{"formula": "CdI2-type iron(II) bromide", "experiment": "formation enthalpy -0.8676 eV/atom (298 K)", "xc": "MACE-MPA-0 (machine-learned potential)", "remark": "doubtful: it includes the strain energy of another functional's geometry", "formation energy [eV/atom]": -0.58}
{"formula": "Hf2 N5 Nb1 Zr2", "sg": "#12", "xc": "DFT-PBE", "formation energy [eV/atom]": -1.63}
{"formula": "tetragonal Fe2As", "sg": "P4/nmm", "xc": "DFT-PBEsol", "remark": "doubtful: it includes the strain energy of another functional's geometry", "formation energy [eV/atom]": -0.11}
{"formula": "C1 O1 Tl2", "sg": "#156", "xc": "DFT-PBE", "formation energy [eV/atom]": 0.54}